Q: What does r2SCAN give for hexagonal Mn₄NbRh₃ in #187?
A: The energy of formation is -0.26 eV per atom.

Q: What does r²SCAN+rVV10 give for triclinic AgO₆PSc₂ in #2?
A: The energy of formation is -2.83 eV per atom.

Q: What does r2SCAN give for orthorhombic B₂Mo₇ in #47?
A: The energy of formation is -0.01 eV per atom.

Task: estimate the r²SCAN+U result for rhombohedral Cu₂O₇Si₂ in #146.
Answer: energy of formation -1.82 eV per atom

Q: What does r²SCAN+rVV10 give for AuTaSbS5 in P-1?
A: The energy of formation is -0.53 eV per atom.

Task: estimate the r2SCAN result for hexagonal AlBe₃N₃ in #194.
Answer: energy of formation -1.26 eV per atom

Task: estimate the r2SCAN result for Y4Co19Ir in Immm.
Answer: energy of formation -0.11 eV per atom

Q: What does r²SCAN+rVV10 give for hexagonal BrFGd in #186?
A: The energy of formation is -2.76 eV per atom.

Task: estimate the r²SCAN+rVV10 result for tetragonal CoS₄ScV in #91.
Answer: energy of formation -1.20 eV per atom

Q: What does HSE06 give for Y2CuO4 in P21/c?
A: The energy of formation is -2.83 eV per atom.

Task: estimate the r2SCAN result for monoclinic LiMgN₁₂Ni₂Ti₈ in #12.
Answer: energy of formation -1.44 eV per atom

Task: estimate the r²SCAN+rVV10 result for tetragonal Bi₂GaZr₅ in #123.
Answer: energy of formation -0.31 eV per atom